r2SCAN meta-GGA gives Ta at the Σ5 (310)[001] symmetric tilt grain boundary in bcc W (substituting for W 1.2 Å from the boundary plane, one solute atom per 0.79 nm²) (remark: this method missed its lab check) a segregation energy from a substitutional site in bulk W (negative if bound) of 0.11 eV.